According to r²SCAN ΔSCF on r²SCAN+rVV10 geometries, a C atom (bonded to 3 C) of intact adsorbed benzaldehyde on dried non-crystalline SiO2 with strained, surface-exposed Si and free OH at an areal density of 1.4 nm⁻² (θ = 0.69 nm⁻²) (remark: not checked against measurements; one small patch, and a learned potential made the glass; the surface is metastable, as it has a lower form; at best metastable, as a reacted form is lower) has a core-level C 1s binding-energy shift (relative to C bonded to 3 C in gaseous benzaldehyde) of 0.83 eV, an initial-state part of the C 1s shift (relative to C bonded to 3 C in gaseous benzaldehyde) of 1.50 eV and a final-state (screening) part of the C 1s shift (relative to C bonded to 3 C in gaseous benzaldehyde) of -0.67 eV.